Computed values

HSE run on MgLu2B6 (space group P63/mmc) (remark: doubtful: it includes the strain energy of another functional's geometry) finished: ΔEf = -0.5 eV/atom
r²SCAN run on Sn4Zn2Se5Te (space group P3m1) finished: ΔEf = -0.4 eV/atom
vdW-DF-cx run on PdSBr (space group C2/m) finished: ΔEf = -0.5 eV/atom
GGA-PBEsol run on tetragonal Br5 Cl1 Cs2 Hf1 (space group I4mm, #107) finished: ΔEf = -1.9 eV/atom
r²SCAN run on rhombohedral Al3 As2 In1 P2 (space group R3m, #160) finished: ΔEf = -0.6 eV/atom
PET-OMat-S (machine-learned potential) run on tetragonal Co1 In8 Sc2 (space group P4/mmm, #123) finished: ΔEf = -0.2 eV/atom
r2SCAN+rVV10 run on monoclinic Ni1 Se6 Ta2 (space group C2/m, #12) finished: ΔEf = -0.8 eV/atom
r²SCAN run on Cs4SrCaMg2Bi4 (space group P1) finished: ΔEf = -0.8 eV/atom
r²SCAN run on rhombohedral Al7 P6 Sb1 (space group R3m, #160) finished: ΔEf = -0.6 eV/atom
revTPSS run on tetragonal Ca3 Pb1 Se4 (space group I4/mmm, #139) (remark: doubtful: it includes the strain energy of another functional's geometry) finished: ΔEf = -1.7 eV/atom
HSE06+D3(BJ) run on tetragonal oxygen difluoride (space group P42/mnm, #136) (remark: doubtful: it includes the strain energy of another functional's geometry) finished: ΔEf = 0.9 eV/atom
r2SCAN+D3(BJ) run on In3B3N4As2 (space group Amm2) finished: ΔEf = 0.0 eV/atom
r²SCAN run on Y2MnZrS6 (space group R3) finished: ΔEf = -1.9 eV/atom
rev-vdW-DF2 run on orthorhombic Co2 Se1 (space group Cmcm, #63) finished: ΔEf = -0.1 eV/atom
BEEF-vdW run on triclinic C8H6N2O2Se4 (space group P-1, #2) finished: ΔEf = -0.1 eV/atom
GGA-PBEsol run on trigonal C1 N5 Ti3 V3 (space group P3m1, #156) finished: ΔEf = -1.4 eV/atom
r2SCAN+rVV10 run on monoclinic H4 O2 Pb2 S1 Se1 (space group Pc, #7) finished: ΔEf = -0.3 eV/atom
PET-OMat-S (machine-learned potential) run on rhombohedral Bi1 S1 Se1 Sr1 (space group R3m, #160) finished: ΔEf = -1.0 eV/atom
r²SCAN run on monoclinic Al2 Au2 S3 Te1 (space group C2, #5) finished: ΔEf = -0.6 eV/atom
GGA-PBEsol run on orthorhombic Mg1 S2 Sn1 (space group Pmm2, #25) finished: ΔEf = -0.9 eV/atom
AM05 run on ZrFeNi6 (space group P4/mmm) (remark: doubtful: it includes the strain energy of another functional's geometry) finished: ΔEf = -0.2 eV/atom
revTPSS run on monoclinic Cd1 Mg2 O6 Sn3 (space group Cm, #8) (remark: doubtful: it includes the strain energy of another functional's geometry) finished: ΔEf = -1.7 eV/atom
DFT-LDA run on orthorhombic Ni2 Ru7 (space group Immm, #71) (remark: doubtful: it includes the strain energy of another functional's geometry) finished: ΔEf = 0.1 eV/atom
HSE run on orthorhombic Au1 Ga2 Hg1 (space group Cmcm, #63) finished: ΔEf = -0.1 eV/atom